Simulation summary

| compound | space group | case | method | remark | result |
|---|---|---|---|---|---|
| (0001)-oriented AlN whose top aluminum layer is 75% OH-capped and 25% H2O-capped | - | etch step *Al + *OH + HF(g) + HF(g) → *Al-F + HF(g) + H2O(g) (HF turning OH into H2O, with a second HF as the proton's relay), 1.00 nm² supercell | HSE06-D3(BJ)//r²SCAN+rVV10 | not checked against measurements; the polar slab has an unscreened field; the surface is metastable, as it has a lower form | reaction energy (from the separated reactants to the separated products, at the best site found) -0.47 eV |
| amorphous In-Ga-Zn oxide (In:Ga:Zn = 2:1:1) | - | O atom (bonded to 2 In and 1 Ga; 3.01 Å from the defect) at an O vacancy (charge 0; the missing O was bonded to 2 In and 2 Zn; nearest metals Zn at 1.6 Å, Zn at 1.9 Å, In at 2.1 Å, In at 2.5 Å and Ga at 3.4 Å) | LAK on r²SCAN geometries | such values missed their lab check; a learned potential made the glass | quadrupole coupling C_Q of ¹⁷O 4.26 MHz |
| C interstitial solute at the 70° (10 -6 -4 1)/(8 -6 -2 -9) asymmetric GB in hcp-Ru | - | ML-potential energy ranking 49 of 94 (1 = lowest energy), solute loading 0.99 atoms per nm² | RPBE | not checked against measurements | segregation energy from its most stable site in bulk Ru (negative if bound) -0.38 eV |
| extra barium atom in CH2-bridged organosilicate glass (SiCOH) with a CH2 bridge fraction of 0.25 | - | in charge state +2, mean value across supercells | HSE06 on r²SCAN geometries | not checked against measurements; the glass is a bond-switching model | barrier to migrate 10 Å from its lowest site 1.55 eV |
| gaseous BCl3(SMe2) | - | name: trichloro(dimethyl sulfide)boron | r²SCAN-D4//ωB97X-D3(BJ) | not checked against measurements | vertical ionization energy 9.69 eV; adiabatic ionization energy (the cation is in loosely held pieces) 8.67 eV; adiabatic electron affinity (the anion is in loosely held pieces) 0.93 eV; anion vertical detachment energy (the anion is in loosely held pieces) 4.16 eV |
| Si | - | Nb_{Si} | DFT-HSE06 | - | zero phonon line (hole capture at charge -1) 0.68 eV |
| the gas-phase dissociation GeO(OH)⁺ → Ge(OH) + O⁺ | - | - | ωB97M-V//ωB97X-D3(BJ) | not checked against measurements | dissociation energy at 0 K 8.41 eV |
| the reaction CHC(O)O* → CC(O)O* + H* on Mo(321) | - | - | rev-vdW-DF2 | - | C-H distance in the transition state (breaking bond) 1.69 Å; magnitude of the transition state's imaginary frequency (rigid slab) 886 cm-1; net Bader charge on the adsorbate in the transition state -1.87 e; zero-point correction to the forward barrier -0.12 eV |
| Cl substituting for Al at the Σ3 (112)[1-10] symmetric tilt grain boundary in L12 Al3Sc | - | one solute atom per 1.64 nm² | DFT-r2SCAN | not checked against measurements | segregation energy from a substitutional site in bulk Al3Sc (negative if bound) (most stable site) -1.52 eV |
| CH3CH(CH2)CH3 ligand detachment from Rh(CH3CH(CH2)CH3)(PF3)2* to give Rh(PF3)2* and CH3CH(CH2)CH3* on the Al/Rh termination of RhAl(110) | - | - | optB88-vdW//rev-vdW-DF2 | the same calculation in rev-vdW-DF2 missed its lab check | activation barrier from the adsorbed reactant 0.53 eV |
| MoH2/MoSi2(10-11) (hexagonal phase, Si termination) | - | - | rev-vdW-DF2 | the surface itself rearranges; an adsorbed atom has sunk below the surface | shortest bond from adsorbate Mo to surface Si 2.35 Å; shortest bond from adsorbate Mo to surface Mo 2.60 Å; shortest bond from adsorbate H to surface Si 1.88 Å; shortest bond from adsorbate H to surface Mo 1.84 Å; longest Mo-H bond length within the adsorbate 1.91 Å |
| gas-phase dissociation Hthd → (CH3)3CCCHC(O)C(CH3)3 + OH | - | parent molecule: 2,2,6,6-tetramethyl-3,5-heptanedione (enol) | PBE0-D3(BJ)//ωB97X-D3(BJ) | not checked against measurements | bond dissociation energy at 0 K 5.10 eV |
| gaseous Mo(CO)(N2) | - | name: carbonyl(dinitrogen)molybdenum | r²SCAN-D4//ωB97X-D3(BJ) | a ground state's spin is unsure | electronic energy of the triplet relative to the quintet 0.19 eV |
| interstitial H in amorphous In-Zn oxide (In:Zn = 2:1) | - | mean over O sites bonded to 4 In | DFT-r2SCAN | a learned potential made the glass; not checked against measurements | energy relative to the average O site (charge +1) 0.23 eV |
| Hf0.5Zr0.5O2 in the polar orthorhombic Pca2_1 structure with Al replacing 6.25% and Ce replacing 3.12% of the cations, charge-balanced by vacancies on 1.56% of the O sites | - | zero stress, single Zr15Hf14Al2CeO63 SQS, single domain, axis 1 ∥ long axis, axis 3 ∥ P (fluorite reference) | DFT (LDA) | not checked against measurements | elastic constant C44 77 GPa; elastic constant C55 66 GPa; elastic constant C66 114 GPa |
| single Cu atom on freestanding 1H-MoS2 monolayer with two adjacent S vacancies in the top S layer | - | - | r²SCAN+rVV10 | this method missed its lab check | binding energy (at its deepest site, against the free atom, positive if bound) 3.32 eV; energy relative to the free atom (at the transition state for passing through) 0.40 eV; energy relative to bulk Cu (at its deepest site) 0.82 eV; energy relative to bulk Cu (at the transition state for passing through) 4.54 eV; energy relative to an adatom on the pristine sheet (at its deepest site) -1.54 eV; energy relative to an adatom on the pristine sheet (at the transition state for passing through) 2.18 eV |
| gas-phase WF6 + AlH3 ligand-exchange product complex before dissociation into WHF5 and AlH2F | - | in the singlet electronic state | ωB97X-D3(BJ) | - | W-F distance (bond that the reaction breaks) 3.89 Å; W-F Mayer bond order (bond that the reaction breaks) 0.00; Al-H distance (bond that the reaction breaks) 3.39 Å; Al-H Mayer bond order (bond that the reaction breaks) 0.00; W-H distance (bond that the reaction forms) 1.69 Å; W-H Mayer bond order (bond that the reaction forms) 0.91 |
| gaseous InMe2(StBu)⁻ | - | doublet, anion of: (tert-butanethiolato)dimethylindium | ωB97X-D3(BJ) | - | Hirshfeld spin population on the tert-butanethiolato ligand 0.11 |
| 4H-SiC | - | H_{i}-B_{C}, 4H polytype, charge -1, spin 1/2, on the quasi-cubic site of C, about Cs symmetry, nucleus: C with 4 Si at 1.87 to 1.88 Å, 3.45 Å from the atom with the most spin | PBEsol on HSE06 geometries | this charge is never the stable one | isotropic ¹³C hyperfine coupling a 43.1 MHz; axial ¹³C hyperfine coupling b (A∥ = a + 2b) 1.27 MHz; net spin on the atom (in its Voronoi cell) 0.020 electrons |
| Ir | Fm-3m | Pd_{Ir} | DFT-r2SCAN | - | relaxation volume (216-site supercell) 0.5 Å³; distance from the defect atom to the nearest Ir atom 2.74 Å; Bader charge of the Pd defect atom 0.05 e |
| Ta | Im-3m | unsupported nanowire of diameter 0.98 nm with its axis along [111], made, 12-atom repeat unit, axial transport at 300 K | RPBE on rescaled r²SCAN geometries | not checked against measurements; functionals differ widely on its moments | ballistic conductance (Fermi level shifted by -0.2 eV) 9.24 G₀; ballistic conductance (Fermi level shifted by -0.1 eV) 11.3 G₀; ballistic conductance (Fermi level shifted by +0.1 eV) 10.1 G₀; ballistic conductance (Fermi level shifted by +0.2 eV) 9.58 G₀ |
| Al_2 on TiN(111):NH, with NH in all sites of the next N layer | - | most stable isomer not lying flat on the surface | r²SCAN+rVV10 | an idealized termination | shortest Al-Al distance within the cluster 2.72 Å; shortest distance to a surface N atom 1.91 Å; net Hirshfeld spin moment on the cluster 0.1 μB; adhesion energy against the free cluster frozen in this shape (positive if bound) 3.71 eV |
| the gas-phase dissociation TeMe(SH)⁻ → TeMe + SH⁻ | - | - | ωB97M-V//ωB97X-D3(BJ) | not checked against measurements | dissociation energy at 0 K 0.72 eV |
| first transition state in the aqueous oxidation of the Si-H bond of Si(OSiH3)(SiH3)(OH)-H (a cluster model of silicon with oxygen) by HO2⁻ | - | 3 further explicit waters, etchant at 1 mol/L, multistep oxidation; at this point: Si-O forms | B3LYP-D4/C-PCM | - | Si-H distance (bond to the leaving group) 1.510 Å; magnitude of the imaginary frequency 74 cm-1; Si-O distance (forming bond) 2.228 Å; angle between the forming bond and the bond to the leaving group 180 degrees |